Calculated properties

At the PBE level, NiAs2O6 [P-31m] shows a formation energy per atom of -1.1 eV/atom.